First-principles data

Crystal, Space group, Case, Theory, Remark, Result
kesterite CZTS, -, n-type conduction, r²SCAN + spin-orbit coupling, "The undoped crystal's own electrons and holes change the coefficient by 10 μV/K or more up to 10¹⁸ per cm³ at 600 K and up to 10¹⁹ at 900 K, and the second set's often at heavier doping and lower temperature too. Those values hang on the gap, and on giving electrons and holes the same relaxation time. r2SCAN usually makes a gap too narrow. HSE06 gives these bands a gap of 1.32 eV", absolute Seebeck coefficient S(T = 600 K) at doping level N = 1e+18 cm⁻³ -319 μV/K; absolute Seebeck coefficient S(T = 600 K) at doping level N = 1e+19 cm⁻³ -162 μV/K; absolute Seebeck coefficient S(T = 600 K) at doping level N = 1e+20 cm⁻³ -88 μV/K
Ag2ZnSiO4, I-4, -, r²SCAN + spin-orbit coupling, "The undoped crystal's own electrons and holes change the coefficient by 10 μV/K or more up to 10¹⁸ per cm³ at 600 K and up to 10¹⁹ at 900 K, and the second set's often at heavier doping and lower temperature too. Those values, of which some even have their sign reversed, hang on the gap, and on giving electrons and holes the same relaxation time. r2SCAN usually makes a gap too narrow. HSE06 gives these bands a gap of 2.06 eV", intrinsic thermopower at 600 K -583 μV/K; intrinsic thermopower at 900 K -399 μV/K
mercury indium sulfide thiospinel, -, -, r²SCAN + spin-orbit coupling, "The undoped crystal's own electrons and holes change the coefficient by 10 μV/K or more up to 10¹⁹ per cm³ at 900 K, and the second set's often at heavier doping and lower temperature too. Those values hang on the gap, and on giving electrons and holes the same relaxation time. r2SCAN usually makes a gap too narrow. HSE06 gives these bands a gap of 1.42 eV", σ/τ at zero doping and T = 600 K 0.0018 ×10¹⁸ per Ω m s; σ/τ at zero doping and T = 900 K 0.060 ×10¹⁸ per Ω m s
BiScO4, Cmmm, -, HSE06 + spin-orbit coupling, -, "intrinsic a-axis thermopower at 900 K -840 μV/K; Sb (undoped, 900 K) -690 μV/K; intrinsic Seebeck coefficient along the c axis at 900 K -822 μV/K"
CsMoP2O7, P21/c, -, r²SCAN+U and HSE06, -, strongest infrared line wavenumber 1056 1/cm; integrated intensity of the strongest infrared absorption band 1647 km/mol; total IR intensity 8735 km/mol; highest polar LO phonon frequency 1265 1/cm
ScZrTaO6, P42nm, n-type conduction, r²SCAN + spin-orbit coupling, -, absolute Seebeck coefficient S(T = 900 K) at doping level N = 1e+18 cm⁻³ -813 μV/K; absolute Seebeck coefficient S(T = 900 K) at doping level N = 1e+19 cm⁻³ -615 μV/K; absolute Seebeck coefficient S(T = 900 K) at doping level N = 1e+20 cm⁻³ -417 μV/K; absolute Seebeck coefficient S(T = 900 K) at doping level N = 1e+21 cm⁻³ -220 μV/K
CaPdPt2O6, Cmmm, at 600 K, r²SCAN, -, phonon thermal conductivity in the a direction inside one 100 nm grain 9.9 W/(m K); κL ∥ b (within one 100 nm grain) 7.5 W/(m K); lattice thermal conductivity along the c axis within a single 100 nm grain 16 W/(m K)
C18H12N6O4Zn, C2, mobile holes (h⁺), r²SCAN + spin-orbit coupling, "The holes are so heavy that they may hop rather than move in bands, which the calculation assumes", peak thermoelectric power factor per relaxation time at 300 K 3.0 ×10¹⁰ W/(m K² s); peak thermoelectric power factor per relaxation time at 600 K 4.5 ×10¹⁰ W/(m K² s); peak thermoelectric power factor per relaxation time at 900 K 5.4 ×10¹⁰ W/(m K² s)
scheelite gadolinium vanadate, -, -, r²SCAN, -, heat capacity per unit mass at constant volume and 298 K 0.410 J/(g K)
CaB4O6F2, P-1, -, r²SCAN, -, F_vib(50 K) 115 meV atom⁻¹; F_vib(100 K) 113 meV atom⁻¹; F_vib(200 K) 106 meV atom⁻¹; F_vib(298 K) 94 meV atom⁻¹; F_vib(600 K) 31 meV atom⁻¹; F_vib(1000 K) -101 meV atom⁻¹
Tl2Pt2O7, Fd-3m, -, r²SCAN, -, Fröhlich polaron constant α of conduction electrons 0.814; polaron binding energy for electrons 25 meV; electron polaron mass 0.54 mₑ; Fröhlich α (holes) 1.49; binding energy E_pol of a hole polaron 46 meV; hole effective mass including the polaron correction 2.3 mₑ
CsTmCdTe3, Cmcm, -, r²SCAN+rVV10, -, F_vib(50 K) 15 meV atom⁻¹; F_vib(100 K) 5 meV atom⁻¹; F_vib(200 K) -28 meV atom⁻¹; F_vib(298 K) -74 meV atom⁻¹; F_vib(600 K) -258 meV atom⁻¹; F_vib(1000 K) -562 meV atom⁻¹
Ta3O6N, Cm, -, r²SCAN, -, Kurtz–Perry effective second-harmonic generation coefficient dKP 1.99 pm/V; max. d_SHG (all polarizations parallel) 3.92 pm/V; Miller's rule coefficient Δ 0.027 pm/V
NaBaAlS3, Pnma, -, r²SCAN, without LO-TO splitting, top zone-centre optical mode 517 1/cm
Ba3BPS7, Pnma, at 300 K, r²SCAN+rVV10, -, κ_lat 0.69 W/(m K); isotopically pure lattice thermal conductivity 0.71 W/(m K); lattice thermal conductivity including grain-boundary scattering (100 nm grains) 0.59 W/(m K); lattice thermal diffusivity αL 0.50 mm²/s; isochoric volumetric heat capacity 1.40 MJ/(m³ K); anharmonic phonon line width in % of frequency (heat-capacity-weighted average) 4.1
aluminum monoselenide (AlSe), P63mc, -, r²SCAN+rVV10, -, average on-site IFC (Al) 154 N/m; average on-site IFC (Se) 134 N/m